Computed values

| crystal | symmetry | case | experiment | theory | lattice constant a [Å] | density [g/cm³] | mean distance to the nearest neighbour [Å] | shortest distance from As to its first shell of neighbours [Å] | longest distance from As to its first shell of neighbours [Å] | strain normal to the (111) plane [%] |
|---|---|---|---|---|---|---|---|---|---|---|
| zinc-blende AlAs | F-43m | -2% biaxial strain in the (111) plane | unstrained AlAs (F-43m): density = 3.7 g/cm³; unstrained AlAs (cubic, F-43m): a = 5.66 Å (single crystal, 300 K) | DFT-r2SCAN | 5.622 | 3.812 | 2.428 | 2.428 | 2.454 | 1.002 |